DFT results

Task: estimate the r2SCAN+rVV10 result for Zr5Pt2Cu3In3Sn2 [C2].
Answer: magnetization M 0.0 μB/atom

Q: What does r²SCAN give for RbSc4S6 [C2/m]?
A: The E<sub>form</sub> is -2.1 eV per atom.

Task: estimate the r²SCAN result for AlGaTe<sub>2</sub> [C2/c, no. 15].
Answer: average volume per atom 33 Å³/atom

Task: estimate the r²SCAN result for Zr7Sn2N6 [R-3m].
Answer: density 7.46 g/cc, cohesive energy E<sub>c</sub> 6.60 eV per atom and electronic density of states at the Fermi level N(E<sub>F</sub>) 0.158 per eV per atom

Task: estimate the r²SCAN result for InN<sub>15</sub>Si<sub>6</sub>Ta<sub>6</sub> [P-62m, no. 189].
Answer: E<sub>form</sub> -1.2 eV per atom

Task: estimate the r2SCAN+rVV10 result for SnH<sub>6</sub>C<sub>2</sub>P<sub>2</sub>O<sub>6</sub> [P6<sub>3</sub>, no. 173].
Answer: density 2.44 g/cc, ΔE vs. competing phases -6 meV/atom and cohesive energy E<sub>c</sub> 4.63 eV per atom

Q: What does r2SCAN+rVV10 give for Nd2B2C2TeSe [Aea2]?
A: The average volume per atom is 17 Å³/atom.

Task: estimate the r2SCAN+rVV10 result for Hg2Mo3I8 [P-1].
Answer: E<sub>form</sub> -0.4 eV per atom

Task: estimate the r²SCAN result for Nb2SnB3 [Cmmm].
Answer: bulk modulus K 162 GPa

Task: estimate the r²SCAN result for Gd4Hf3O12 [R3] (remark: the magnetic order is undecided).
Answer: magnetization M 0.0 μB/atom

Task: estimate the r²SCAN result for Er3Sb5O12 [I-43m].
Answer: bulk modulus K 76 GPa

Q: What does r2SCAN+rVV10 give for CuAl3PN5 [P21]?
A: The density is 4.06 g/cc, the ΔE vs. competing phases is 16 meV/atom and the cohesive energy E<sub>c</sub> is 5.45 eV per atom.

Q: What does r2SCAN+rVV10 give for GaIn<sub>4</sub>Mg<sub>10</sub>Na<sub>5</sub>Te<sub>20</sub>(102) [P2<sub>1</sub>, no. 4]?
A: The surface formation energy is 0.4 J m⁻².

Task: estimate the r²SCAN result for orthorhombic perovskite NaO<sub>3</sub>Pa(121).
Answer: surface formation energy 1.1 J m⁻²

Q: What does r²SCAN give for FO<sub>4</sub>Sc<sub>3</sub> [Cmc2<sub>1</sub>, no. 36]?
A: The density is 3.38 g/cc, the ΔE vs. competing phases is 30 meV/atom and the cohesive energy E<sub>c</sub> is 6.95 eV per atom.

Task: estimate the r²SCAN result for Er<sub>4</sub>OsRu [C2/c, no. 15].
Answer: modulus of rigidity (G) 29 GPa and tensile modulus 76 GPa